Computed values

As2Ba3Hf3P4 (P-1, triclinic) / PET-OMat-S (machine-learned potential) / B_0: 69 GPa
AlNiRu (Cmcm, orthorhombic) / GGA-PBEsol / unit-cell parameter a: 3.591 angstrom / cell parameter along the b axis: 11.09 angstrom / c-axis lattice parameter: 3.779 angstrom / crystal density: 8.243 g cm⁻³ / mean nearest-neighbor separation: 2.563 angstrom / shortest nearest-neighbor distance: 2.558 angstrom